DFT results

- m-zirconium oxide, complex of a C substitutional on O and a Cl substitutional on O, charge -2, spin 1/2, on the O site with 4 Zr at a mean 2.21 Å and the O site with 3 Zr at a mean 2.09 Å, about C1 symmetry, nucleus: Zr with 7 O at 2.06 to 2.29 Å, 5.55 Å from the atom with the most spin: r2SCAN on HSE06 geometries (remark: hardly checked against measurements for such a metal; the orbital term is left out, and may be large; the isotropic part lacks core polarization; in a test radical the isotropic part was over 25% off the all-electron value) b(⁹¹Zr) (axial hf coupling, A∥ = a + 2b) 0.36 MHz